Computed values

crystal	symmetry	case	method	remark	result	measured
GaFe3Ti2	#194	keeping the Zr2Fe3Ga lattice	DFT (PBE)	doubtful	mean distance to the nearest neighbour 2.600 Å; mean distance from the Ti site to its 16 nearest neighbours 2.968 Å	-
ordered Ga0.5In0.5N	#156	-	r2SCAN meta-GGA	-	lowest optical phonon at the zone centre (negative if imaginary) 107.8 cm⁻¹	-
BeZrSi	#194	(11-20)-plane biaxial strain: -1%	DFT-LDA	-	volume 14 Å³/atom	-
cubic perovskite TiSrO3	-	-	PBE0	-	calculated band gap 4.0 eV	band gap 3.2 eV (cubic perovskite)
ordered Ge1.5Si1.5N4	#6	(001)-plane biaxial strain: +2.25%	DFT (PBEsol)	-	longest distance from Ge to its first shell of neighbours 1.867 Å; strain normal to the (001) plane -1.745 %	-
HgMgS2	P3m1	-	GW (G0W0 from PBE)	-	calculated smallest direct gap 1.405 eV	-
ZnMnTe2	#166	+2.4% uniaxial strain parallel to [0001]	DFT (PBE)	-	net magnetic moment 0.9 μB/atom	-
AlSb	F-43m	-	DFT (PBE)	-	calculated band gap 1.2 eV	band gap 1.6 eV (300 K)
D019 V3Sn	P63/mmc	at 8 GPa	r2SCAN meta-GGA	-	density of states within about 0.2 eV of the Fermi level 1.137 states/eV per atom	-
InTlTe3	#160	-	r2SCAN+rVV10	-	calculated band gap 0.0 eV	-
B1 KI	-	1.5 GPa	DFT (PBEsol)	-	mean electron effective mass 0.30 m_e	KI (Fm-3m) at ambient pressure: electron mass 0.536 m_e (polaron mass, cyclotron resonance)
SrSnSe2	R-3m	-	DFT-LDA	-	calculated smallest direct gap 0.965 eV	-